Computed values

With GGA-PBEsol, we obtain for tetragonal ScAsTe (P4/nmm) an energy of formation of -1.04 eV/atom.
Calculations on orthorhombic Ti2WHfO8 (Cmmm) with GGA-PBEsol yield an energy of formation of -2.87 eV/atom.
Calculations on LiPoO2Br (P21/m) with HSE yield an energy of formation of -1.27 eV/atom.
With vdW-DF2, we obtain for CdHg3Te4 (I-42m) an energy of formation of -0.09 eV/atom.
With mBEEF, we obtain for SrAuCuGe2 (I-4m2) (remark: doubtful: it includes the strain energy of another functional's geometry) an energy of formation of -0.51 eV/atom.
Calculations on monoclinic Fe2V6Zr (C2/m) with SevenNet-l3i5 (machine-learned potential) yield an energy of formation of -0.10 eV/atom.
Calculations on orthorhombic Ir5Zn3Cr (Imm2) with SevenNet-0 (machine-learned potential) yield an energy of formation of -0.11 eV/atom.
With GGA-PBEsol, we obtain for HfZr3Si8 (Cm) an energy of formation of -0.74 eV/atom.